Calculated properties

* CdSnO2 (100) in P2_1/m, 11.9 Å thin film: DFT-PBEsol surface energy per unit area 0.63 J/m²
* Ta5W4Co in P4/mmm: SevenNet-l3i5 (machine-learned potential) atomic volume 16.5 Å^3/atom
* Zr6TiBi2 in P-62m: WC D(E) averaged from about 0.4 eV below to about 0.4 eV above EF 0.850 states/eV per atom
* Ti4PtZn, (101)-oriented slab, thickness ≈ 9 Å, Nb substituted for the outermost Ti: DFT-PBEsol work function Φ 3.74 eV
* MgCdSe2 in Cm: N12 formation energy per atom -0.78 eV/atom
* cementite-type Cr3C (010), 9.9 Å thin film: HSE12s calculated energy band gap 0.00 eV
* RbZn4P3 in R-3m: DFT-HSE06 calculated max. energy gap near EF 1.175 eV, calculated HOMO-LUMO gap 1.175 eV
* MgY2Ni in P4/mmm, neutral Mg-on-Ni antisite, 32-atom cell: mBEEF D(E) averaged from about 0.4 eV below to about 0.4 eV above EF 0.707 states/eV per atom
* AgPd11Cu4B2 in P4/mmm, intermediate pair configuration: DFT-r2SCAN D(E) averaged from about 0.4 eV below to about 0.4 eV above EF 0.438 states/eV per atom
* Sc2Sb2SeS5 in Pm: DFT (LDA) (remark: doubtful: it includes the strain energy of another functional's geometry) ΔE_mix vs. P21/m ScSbSe3 and P21/m ScSbS3 -0.032 meV per atom
* Ag5Pb2O6 in P-31m, neutral O self-interstitial, 39 atoms/cell: DFT-HSE06 D(E) averaged from about 0.4 eV below to about 0.4 eV above EF 0.079 states/eV per atom
* ilmenite-type nickel titanium oxide, substitutional Ru on the Ni site, 1/8 substitution: DFT-HSE06 (remark: not the ground state) calculated HOMO-LUMO gap 2.304 eV, net spin magnetisation per cell 14 μ_B, largest on-site spin moment 1.740 μ_B
* NbMo (001) in Fd-3m, 12.8 Å thin film: optPBE-vdW D(E) averaged from about 0.2 eV below to about 0.2 eV above EF 1.027 states/eV per atom
* V3Ir4Al8 in Pm-3m, neutral Ir vacancy (14-fold site), pure-element reservoirs, 30-atom supercell: MS-PBEl (remark: doubtful: it includes the strain energy of another functional's geometry) ΔEf 4.31 eV
* MgRh4Ge6 (001) in I-42m, 4.5 Å thin film: DFT-r2SCAN mean distance to the closest neighbouring atom 2.457 Å, slab thickness d between the centres of the outermost atoms 3.690 Å, shortest interatomic distance 2.400 Å
* MoCoGe, (001)-oriented slab, about 14 Å thick, orientation given in the ordered crystal's axes, with zirconium in place of the outermost molybdenum: DFT-PBEsol D(E) averaged from about 0.2 eV below to about 0.2 eV above EF 1.042 states/eV per atom, spin polarisation near the Fermi level 2.84 %, largest on-site spin moment 0.248 μ_B
* Ga8P3As5 in P2, neutral P vacancy (site 2 of 2), pure-element reservoirs, 32-atom supercell: r2SCAN+rVV10 (remark: doubtful: it includes the strain energy of another functional's geometry) ΔEf 3.88 eV
* MgVO3 in Cmcm, substitutional S on the O site (2-fold site), 1/24 substitution: DFT-r2SCAN net spin magnetisation per cell 8 μ_B, largest on-site spin moment 0.950 μ_B
* Rh4Ni3Ge in I4/mmm, (100) surface, 7.6 Å film: DFT-HSE06 D(E) averaged from about 0.2 eV below to about 0.2 eV above EF 0.264 states/eV per atom, spin polarisation near the Fermi level -5.66 %, largest on-site spin moment 1.374 μ_B
* NiPdIr4Si4 in C2/m: DFT-r2SCAN formation energy per atom -0.57 eV/atom
* cubic potassium tantalum oxide, substitutional Pd on the Ta site, 1/7 substitution: DFT-r2SCAN a-axis lattice constant 3.988 Å, avg. dopant–NN distance (6 neighbors) 2.008 Å, ΔV/V (per-atom volumes) -0.602 %
* InAl5As5Sb in Pm, neutral Sb self-interstitial, 24 atoms/cell: DFT-HSE06 calculated HOMO-LUMO gap 0.000 eV
* La8Sb4AsS3 in C2/m: DFT-r2SCAN average nearest-neighbor distance around As (CN = 6) 3.134 Å, average nearest-neighbor distance around Sb (CN = 6) 3.178 Å
* Zr3Ga3Al (100) in C2/m, 9.7 Å thin film: DFT-PBEsol work function Φ 3.80 eV
* Rb2CaZnF6 in Fm-3m: r2SCAN+rVV10 calculated max. energy gap near EF 6.338 eV, calculated HOMO-LUMO gap 6.338 eV
* Co2FeSi in Fm-3m, Zn substituting for Si, 1 in 8: DFT-HSE06 D(E) averaged from about 0.4 eV below to about 0.4 eV above EF 0.122 states/eV per atom, spin polarisation near the Fermi level 86.94 %, net spin magnetisation per cell 46 μ_B, largest on-site spin moment 3.275 μ_B
* InSb3STe5 in Cm, 2D sheet, 2-layer: rVV10 (remark: doubtful) electron affinity χ 4.98 eV
* BiSF (11-20) in P6_3mc, 6.0 Å thin film: DFT-HSE06 calculated lowest direct bandgap 3.285 eV
* CrPO5 in P4/n, sheet, 1 layer: HISS electron affinity χ 5.23 eV
* MnFe3Ni in R3m: PET-OMat-S (machine-learned potential) single-crystal elastic constant C44 78.07 GPa, ν_VRH 0.188, speed of sound (longitudinal, polycrystalline) 5.058 km/s, transverse acoustic velocity vT in polycrystalline form 3.136 km/s, elastic Debye temperature θD 468.4 K
* Mn2GeSe4 in I-42m: DFT-PBEsol (remark: not the ground state) D(E) averaged from about 0.2 eV below to about 0.2 eV above EF 0.220 states/eV per atom, spin polarisation near the Fermi level 36.67 %, largest on-site spin moment 4.086 μ_B
* PtNiGa in P-1: DFT-r2SCAN a-axis lattice constant 3.772 Å, unit cell dimension b 4.525 Å, c-axis length 5.262 Å, D_calc 13.51 g/cm^3, mean distance to the closest neighbouring atom 2.553 Å, average nearest-neighbor distance around Ni (CN = 12) 2.654 Å